Simulation summary

At the RPBE on rescaled r²SCAN geometries level, a free-standing (110) nanofilm (thickness 1.14 nm) of tetragonal tungsten disilicide (I4/mmm) (5 atomic layers, with 5.6 Cl atoms/nm² adsorbed in an ordered layer on the top face, 300 K, current along [1-1-1]) (remark: not checked against measurements) shows a ballistic conductance normalised to width of 7.28 G₀/nm, a G_ballistic/A of 0.492 ×10¹⁵ S/m², a (G_bal/A)/(G_bal/A)_bulk of 3.09, a ratio of electrical conductivity to that of the bulk for a common constant relaxation time of 1.41 and a ballistic conductance normalised by that of the bare film for the same transport direction of 1.16.
According to DFT (r2SCAN), a free-standing 1.48 nm thick (11-20) film of Pd2Al3 (P-3m1) (7 atomic layers, 300 K, current along [0001]) (remark: not checked against measurements) has a ballistic conductance normalised to width of 10.2 G₀/nm, a G_ballistic/A of 0.533 ×10¹⁵ S/m², a (G_bal/A)/(G_bal/A)_bulk of 1.23 and a ratio of electrical conductivity to that of the bulk for a common constant relaxation time of 0.961.
At the DFT (r2SCAN) level, a free-standing (010) nanofilm (thickness 3.89 nm) of orthorhombic hafnium disilicide (Cmcm) (26 atomic layers, both faces Si-terminated and cut 2.10 Å above the next Hf layer, 300 K, current along [100]) (remark: not checked against measurements) shows a ballistic conductance normalised to width of 16.9 G₀/nm, a G_ballistic/A of 0.337 ×10¹⁵ S/m², a (G_bal/A)/(G_bal/A)_bulk of 0.923 and a ratio of electrical conductivity to that of the bulk for a common constant relaxation time of 0.797.
According to RPBE on rescaled r²SCAN geometries, a free-standing 2.31 nm thick (111) film of TiAl (P4/mmm) (indices of the four-atom cell, 10 atomic layers, 300 K, current along [11-2]) (remark: not checked against measurements; a lower magnetic state may have been missed; functionals differ widely on its moments) has a ballistic conductance per unit width for a Fermi level shift of -0.2 eV of 15.1 G₀/nm, a ballistic conductance per unit width for a Fermi level shift of -0.1 eV of 14.1 G₀/nm, a ballistic conductance per unit width for a Fermi level shift of +0.1 eV of 14.0 G₀/nm and a ballistic conductance per unit width for a Fermi level shift of +0.2 eV of 14.9 G₀/nm.
At the DFT (r2SCAN) level, a free-standing (111) nanofilm (thickness 0.76 nm) of cubic osmium monosilicide (Pm-3m) (9 atomic layers, both faces Si-terminated, 300 K, current along [10-1]) (remark: not checked against measurements) shows a ballistic conductance normalised to width of 5.91 G₀/nm, a G_ballistic/A of 0.600 ×10¹⁵ S/m², a (G_bal/A)/(G_bal/A)_bulk of 1.31 and a ratio of electrical conductivity to that of the bulk for a common constant relaxation time of 0.767.
At the RPBE on rescaled r²SCAN geometries level, a free-standing (100) nanofilm (thickness 0.51 nm) of cubic ScAl (Pm-3m) (3 atomic layers, both faces Al-terminated, 300 K, current along [010]) (remark: not checked against measurements) shows a ballistic conductance per unit width for a Fermi level shift of -0.2 eV of 5.79 G₀/nm, a ballistic conductance per unit width for a Fermi level shift of -0.1 eV of 5.15 G₀/nm, a ballistic conductance per unit width for a Fermi level shift of +0.1 eV of 3.82 G₀/nm and a ballistic conductance per unit width for a Fermi level shift of +0.2 eV of 3.26 G₀/nm.
At the PBEsol on rescaled r²SCAN geometries level, a free-standing 1.3 nm thick (110) film of Al3Sc (Pm-3m) (9 atomic layers, both faces Al-terminated, with 4.2 H atoms/nm² adsorbed in an ordered layer on the top face, 300 K, current along [001]) (remark: not checked against measurements) shows a ballistic conductance normalised to width of 9.74 G₀/nm, a G_ballistic/A of 0.582 ×10¹⁵ S/m², a (G_bal/A)/(G_bal/A)_bulk of 0.996, a ratio of electrical conductivity to that of the bulk for a common constant relaxation time of 0.681 and a ballistic conductance normalised by that of the bare film for the same transport direction of 0.932.
At the DFT (r2SCAN) level, a free-standing (10-10) nanofilm (thickness 0.84 nm) of hexagonal molybdenum phosphide (P-6m2) (6 atomic layers, unlike faces with the top one P-terminated, with 9.7 O atoms/nm² adsorbed in an ordered layer on the top face, 300 K, current along [0001]) (remark: not checked against measurements) shows a ballistic conductance per unit width for a Fermi level shift of -0.2 eV of 8.03 G₀/nm, a ballistic conductance per unit width for a Fermi level shift of -0.1 eV of 5.76 G₀/nm, a ballistic conductance per unit width for a Fermi level shift of +0.1 eV of 3.83 G₀/nm and a ballistic conductance per unit width for a Fermi level shift of +0.2 eV of 4.07 G₀/nm.
According to DFT (r2SCAN), a free-standing (112) nanofilm (thickness 1.17 nm) of tetragonal Al3Hf (I4/mmm) (D022 structure, 5 atomic layers, 300 K, current along [11-1]) (remark: not checked against measurements) has a ballistic conductance normalised to width of 6.42 G₀/nm, a G_ballistic/A of 0.423 ×10¹⁵ S/m², a (G_bal/A)/(G_bal/A)_bulk of 0.873 and a ratio of electrical conductivity to that of the bulk for a common constant relaxation time of 0.561.
At the PBEsol on rescaled r²SCAN geometries level, a free-standing (001) nanofilm (thickness 1.34 nm) of orthorhombic Cu3Al (Pmmn) (with the a axis shorter than b, 12 atomic layers, both faces Al/Cu-terminated and cut 0.77 Å above the next Cu layer, 300 K, current along [100]) (remark: not checked against measurements) shows a ballistic conductance normalised to width of 15.1 G₀/nm, a G_ballistic/A of 0.875 ×10¹⁵ S/m², a (G_bal/A)/(G_bal/A)_bulk of 0.829 and a ratio of electrical conductivity to that of the bulk for a common constant relaxation time of 0.798.
At the PBEsol on rescaled r²SCAN geometries level, a free-standing (0001) nanofilm (thickness 0.71 nm) of hexagonal tungsten carbide (P-6m2) (5 atomic layers, both faces W-terminated, with 6.8 Cl atoms/nm² adsorbed in an ordered layer on the top face, 300 K, current along [1-100]) (remark: not checked against measurements; the adsorbed atoms are so close that they probably repel and overlap) shows a ballistic conductance normalised to width of 5.66 G₀/nm, a G_ballistic/A of 0.620 ×10¹⁵ S/m², a (G_bal/A)/(G_bal/A)_bulk of 2.05, a ratio of electrical conductivity to that of the bulk for a common constant relaxation time of 1.38 and a ballistic conductance normalised by that of the bare film for the same transport direction of 0.991.
At the DFT (r2SCAN) level, a free-standing (100) nanofilm (thickness 1.22 nm) of cubic PtAl (P2_13) (10 atomic layers, both faces Al/Pt-terminated and cut 0.92 Å above the next Al/Pt layer, with 4.2 Cl atoms/nm² adsorbed in an ordered layer on the top face, 300 K, current along the less conductive in-plane <100> axis) (remark: not checked against measurements) shows a ballistic conductance per unit width for a Fermi level shift of -0.2 eV of 4.62 G₀/nm, a ballistic conductance per unit width for a Fermi level shift of -0.1 eV of 3.43 G₀/nm, a ballistic conductance per unit width for a Fermi level shift of +0.1 eV of 4.29 G₀/nm and a ballistic conductance per unit width for a Fermi level shift of +0.2 eV of 4.43 G₀/nm.
At the PBEsol on rescaled r²SCAN geometries level, a free-standing (100) nanofilm (thickness 0.67 nm) of tetragonal niobium phosphide (I4_1md) (4 atomic layers, with 2.6 N atoms/nm² adsorbed in an ordered layer on the top face, 300 K, current along [010]) (remark: not checked against measurements; functionals differ widely on its moments) shows a ballistic conductance normalised to width of 4.05 G₀/nm, a G_ballistic/A of 0.472 ×10¹⁵ S/m², a (G_bal/A)/(G_bal/A)_bulk of 7.33, a ratio of electrical conductivity to that of the bulk for a common constant relaxation time of 3.14 and a ballistic conductance normalised by that of the bare film for the same transport direction of 0.973.
At the PBEsol + non-self-consistent spin-orbit coupling on rescaled r²SCAN geometries level, a free-standing (111) nanofilm (thickness 1.19 nm) of cubic gold (Fm-3m) (5 atomic layers, with 6.8 Cl atoms/nm² adsorbed in an ordered layer on the top face, 300 K, current along [1-21]) (remark: not checked against measurements; the adsorbed atoms are so close that they probably repel and overlap) shows a ballistic conductance normalised to width of 11.2 G₀/nm, a G_ballistic/A of 0.735 ×10¹⁵ S/m², a (G_bal/A)/(G_bal/A)_bulk of 0.832, a ratio of electrical conductivity to that of the bulk for a common constant relaxation time of 0.636 and a ballistic conductance normalised by that of the bare film for the same transport direction of 0.841.
According to PBEsol on rescaled r²SCAN geometries, a free-standing (10-10) nanofilm (thickness 0.78 nm) of trigonal Cu2Al3 (P-3m1) (7 atomic layers, both faces Al-terminated, 300 K, current along [0001]) (remark: not checked against measurements) has a ballistic conductance per unit width for a Fermi level shift of -0.2 eV of 5.08 G₀/nm, a ballistic conductance per unit width for a Fermi level shift of -0.1 eV of 5.13 G₀/nm, a ballistic conductance per unit width for a Fermi level shift of +0.1 eV of 5.27 G₀/nm and a ballistic conductance per unit width for a Fermi level shift of +0.2 eV of 4.91 G₀/nm.
At the RPBE on rescaled r²SCAN geometries level, a free-standing (0001) nanofilm (thickness 1.09 nm) of hexagonal tantalum disilicide (P6_222) (5 atomic layers, 300 K, current along [10-10]) (remark: not checked against measurements) shows a ballistic conductance per unit width for a Fermi level shift of -0.2 eV of 7.02 G₀/nm, a ballistic conductance per unit width for a Fermi level shift of -0.1 eV of 7.78 G₀/nm, a ballistic conductance per unit width for a Fermi level shift of +0.1 eV of 8.97 G₀/nm and a ballistic conductance per unit width for a Fermi level shift of +0.2 eV of 7.88 G₀/nm.